Task: estimate the r2SCAN meta-GGA result for NbAuGe (niobium gold germanide) [Pnma].
Answer: volume 17.1 Å3/atom

Q: What does r2SCAN meta-GGA give for Mg6WMoO12 (magnesium tungsten molybdenum oxide) [R-3]?
A: The volume is 10.9 Å3/atom.

Task: estimate the r2SCAN meta-GGA result for Rb3RhO4 (rubidium rhodium oxide) [I4/mmm].
Answer: volume 20.4 Å3/atom

Q: What does r2SCAN meta-GGA give for OsZn [P-6m2]?
A: The volume is 13.8 Å3/atom.

Q: What does r2SCAN+rVV10 give for TlVI3 (thallium vanadium iodide) [P6_3/mmc]?
A: The volume is 35.0 Å3/atom.

Task: estimate the r2SCAN+U result for NiRh2O6 (nickel rhodium oxide) [P4_2/mnm].
Answer: volume 10.1 Å3/atom

Q: What does DFT (PBE) give for K3VSe4 (potassium vanadium selenide) [I-43m]?
A: The volume is 32.5 Å3/atom.

Q: What does DFT (PBE) give for CrFe4Si3 (chromium iron silicide) [Im-3m]?
A: The volume is 10.7 Å3/atom.

Q: What does HSE06+D3 give for SrBi3O4Cl3 [I4mm]?
A: The volume is 18.2 Å3/atom.

Task: estimate the r2SCAN meta-GGA result for LaY4N5 (lanthanum yttrium nitride) [C2/m].
Answer: volume 15.5 Å3/atom

Q: What does r2SCAN+U give for KMnCl3 [Pnma]?
A: The volume is 24.7 Å3/atom.

Q: What does r2SCAN meta-GGA give for YScSi2 [Amm2]?
A: The volume is 20.0 Å3/atom.

Q: What does DFT (PBE) give for ZrCoGa intermetallic [P-62m]?
A: The volume is 15.6 Å3/atom.

Task: estimate the r2SCAN meta-GGA result for Mg2Ti3N5 (magnesium titanium nitride) [P-1].
Answer: volume 9.7 Å3/atom

Task: estimate the r2SCAN+rVV10 result for Mn2NBr [R-3m].
Answer: volume 14.8 Å3/atom

Q: What does r2SCAN meta-GGA give for KCuZnF6 (potassium copper zinc fluoride) [Imma]?
A: The volume is 14.4 Å3/atom.

Task: estimate the r2SCAN meta-GGA result for Al3Nb6O11 (aluminum niobium oxide) [P-3m1].
Answer: volume 11.2 Å3/atom

Q: What does r2SCAN meta-GGA give for GdLu5Al2C2 (gadolinium lutetium aluminum carbide) [P4/mmm]?
A: The volume is 21.5 Å3/atom.

Task: estimate the DFT (PBE) result for Ta2SiB2 [P4/mbm].
Answer: volume 11.5 Å3/atom

Q: What does r2SCAN meta-GGA give for CsRhF6 (cesium rhodium fluoride) [R-3]?
A: The volume is 17.4 Å3/atom.

Task: estimate the r2SCAN meta-GGA result for double perovskite Gd2MgIrO6.
Answer: volume 11.7 Å3/atom

Task: estimate the r2SCAN meta-GGA result for URhPtGaSi [P4/nmm].
Answer: volume 17.8 Å3/atom

Task: estimate the r2SCAN+rVV10 result for Na5Mg2Mn5O14 (sodium magnesium manganese oxide) [Cmcm].
Answer: volume 10.8 Å3/atom

Task: estimate the HSEsol result for WBr2Cl4 [C2/m].
Answer: volume 29.5 Å3/atom